Computed values

| Crystal | Space group | System | experimental value | Functional | Remark | Surface energy per unit area [J m-2] |
|---|---|---|---|---|---|---|
| In2SeS(100) | Pmn21 | thickness t = 8.2 Å | - | PBE | - | 0.4 |
| NiAs-type chromium monotelluride(11-20) | - | thickness t = 4.0 Å | - | PBEsol | - | 0.5 |
| zinc-blende InP | F-43m | (110) surface, 8.4 Å film | surface energy 0.86 J/m² (single crystal, (110) face, indentation bend fracture) | PBE | - | 0.6 |
| α-cesium chloride(110) | - | thickness t = 5.7 Å | - | PBEsol | - | 0.2 |
| HCdOCl(11-20) | P63mc | thickness t = 9.1 Å | - | r2SCAN | - | 0.5 |
| Ta2O5 | Cmmm | (010) surface, 19.5 Å film | - | r2SCAN | doubtful: it includes the strain energy of another functional's geometry | 0.8 |
| KGaF4 | I-4m2 | (100) surface, 14.9 Å film | - | PBEsol | doubtful: the pseudopotential, basis or grid may have caused an error | -0.1 |
| CdMgSe2(10-10) | P63mc | thickness t = 11.2 Å | - | PET-OMAD-S (machine-learned potential) | - | 0.5 |